Within r2SCAN meta-GGA, tin-119 Mössbauer spectra of Ca₂CuPt₄Sn₃ [P4̄m2] is found to have an average isomer shift relative to CaSnO₃ or SnO₂ of 1.63 mm/s.
MnRbScTe₃ [Cmcm] was studied in r2SCAN+rVV10, where its magnitude of ms(Mn) with SOC equals 4.18 μ_B.
Na₃PaPu₃Se₈ [R3̄m] was studied in r2SCAN+rVV10, where its DOS effective mass md* of the conduction band equals 17 m₀, its effective DOS Nc (T = 300 K) equals 1.8e+21 cm^-3, its energy separation to the next conduction band of the same spin equals 0.00 eV, its separation between the spin-up and spin-down conduction band minima equals 1.01 eV, its hole effective mass mp* equals 40 m₀ and its DOS effective mass m*_DOS (holes) equals 7.3 m₀.
Within r2SCAN meta-GGA, La2Mo3O12 [P-421m] is found to have an oxygen 2p occupation number per atom of 4.7 and an oxygen 2p band centre (filled states only, valence band top at zero) of -1.62 eV.
Ca₅Pd₂Pt [I4/mcm] was studied in r2SCAN meta-GGA, where its resistivity × MFP, worst axis equals 35.9 ×10⁻¹⁶ Ω m².
AgAu₂MgSr [I4̄m2] was studied in r2SCAN meta-GGA, where its reflectivity (450 nm) equals 65 %, its reflectivity (550 nm) equals 70 %, its reflectivity (633 nm) equals 64 % and its reflectivity (650 nm) equals 66 %.
Within r2SCAN meta-GGA, Br₂GeLi₆O₄ [F4̄3m] is found to have an enthalpy of formation of -2.00 eV/atom.
Within r2SCAN+U+rVV10, Cs2Mn3Cl8 [C2/m] is found to have an electron effective mass along the b axis of 0.46 m₀, a me* at 14° from a of 0.62 m₀ and an electron effective mass along a direction 14° from the reciprocal axis c* of 0.64 m₀.